Simulation summary

According to r2SCAN+rVV10, an N atom (bonded to 2 C and Si, and to Si of the surface; one of 2 alike) of intact adsorbed SiH2(NEt2)2 on p(2×2) asymmetric-dimer reconstruction of clean Si(100) (coverage 0.42 per nm²) (remark: partly dissociated, with a bond stretched by over 18%; at best metastable, as a reacted form is lower) has a N-C bond length (min) of 1.49 angstrom, a largest bond length d(N–C) of 1.50 angstrom, a N–Si bond length of 2.15 angstrom, a distance from adsorbate N to the bonded surface Si atom of 1.88 angstrom and a z coordinate relative to the highest non-hydrogen atom of the slab without adsorbate of 1.4 angstrom. According to r2SCAN+rVV10, an N atom (bonded to 2 C and Hf, and to Si of the surface) of intact adsorbed Hf(NEt2)4 on amorphous SiO2 with 4.1 F per nm² (coverage 0.69 per nm²) (remark: one small patch, and a learned potential made the glass; the surface is metastable, as it has a lower form) has a N-C bond length (min) of 1.49 angstrom, a largest bond length d(N–C) of 1.51 angstrom, a N–Hf bond length of 2.31 angstrom, a distance from adsorbate N to the bonded surface Si atom of 1.90 angstrom and a z coordinate relative to the highest non-hydrogen atom of the slab without adsorbate of 0.6 angstrom.